Computed values

Formula  Space group  Theory  Result
Li₂TaNbO₆  #146  MACE-MPA-0 (machine-learned potential)  G_VRH 68.54 GPa; polycrystalline Young's modulus (Hill) 169.3 GPa; C11 196.9 GPa; C12 51.73 GPa; C13 62.25 GPa; C33 213.3 GPa
KTiSe2  R3m  MACE-MPA-0 (machine-learned potential)  G_VRH 23.97 GPa; polycrystalline Young's modulus (Hill) 60.44 GPa; C11 66.75 GPa; C12 23.50 GPa; C13 28.43 GPa; C33 89.52 GPa
HgSbAsO6  P312  SevenNet-l3i5+D3(BJ) (machine-learned potential)  G_VRH 36.06 GPa; polycrystalline Young's modulus (Hill) 97.94 GPa; maximum phonon frequency at Γ (simulation cell) 677.8 cm^-1; alloy formation enthalpy from the P-31m parent compounds HgAs₂O₆ and HgSb₂O₆ 12.93 meV per atom; Poisson's ratio (Voigt–Reuss–Hill average) 0.358
Cd₄SeS₂Te  #6  PET-OMat-S (machine-learned potential)  G_VRH 16.10 GPa; polycrystalline Young's modulus (Hill) 43.16 GPa; maximum phonon frequency at Γ (simulation cell) 255.3 cm^-1; alloy formation enthalpy from the Pmm2 parent compounds Cd₄S₃Te and Cd₄Se₃Te 0.593 meV per atom; Poisson's ratio (Voigt–Reuss–Hill average) 0.341; longitudinal sound velocity vl (polycrystalline) 3.619 km s⁻¹